First-principles data

nitrogen vacancy with added hydrogen near the interface of pseudomorphic Al$_{0.25}$Ga$_{0.75}$N on GaN(0001), 1.6 Å into the Al0.25Ga0.75N from interface 2, the N face, (000-1), of GaN against Al0.25Ga0.75N
functional: HISS
remark: one site in one model; the passivant doesn't stay bonded at the defect; the same calculation in HSE06 missed its lab check
defect transition level (+2/0) above E$_V$ of GaN: 2.70 eV

V_N–2H complex near the interface of Si$_3$N$_4$ on the polar GaN faces, 1.4 Å into the GaN from interface 1, the Ga face, (0001), of GaN against Si3N4
functional: TASK
remark: one site in one model; a metastable level in HSE06; the passivant doesn't stay bonded at the defect; its depth differs with its charge; the same calculation in HSE06 missed its lab check
defect transition level (+3/+2) above E$_V$ of GaN: 1.71 eV
defect transition level (+2/+1) above E$_V$ of GaN: 1.11 eV

an O vacancy with added H near the interface of Al2O3 on GaN(0001), 4.8 Å into the amorphous Al2O3 from interface 1, the Ga face, (0001), of GaN against Al2O3
functional: r²SCAN
remark: one site in one model; one charge is only metastable; the glass itself may hold the carrier; the same calculation in HSE06 missed its lab check
defect transition level (+1/0) above E$_V$ of GaN: 3.31 eV

V_O–F pair near the SiO$_2$/GaN heterointerface on the polar faces, 1.4 Å into the amorphous SiO2 from interface 2, the N face, (000-1), of GaN against SiO2
functional: HSE06
remark: one site in one model; one charge is only metastable; this method missed its lab check
defect transition level (+1/0) above E$_V$ of GaN: 3.90 eV

H interstitial near the Al$_2$SiO$_5$/GaN(0001) interface, 2.8 Å into the amorphous Al2SiO5 from interface 2, the N face, (000-1), of GaN against Al2SiO5, bonded to 1 O at charge +1, bonded to 1 Al at charge -1
functional: r²SCAN
remark: one site in one model; one charge is only metastable; its depth differs with its charge; the same calculation in HSE06 missed its lab check
defect transition level (+1/0) above E$_V$ of GaN: 4.77 eV
defect transition level (+1/-1) above E$_V$ of GaN: 2.85 eV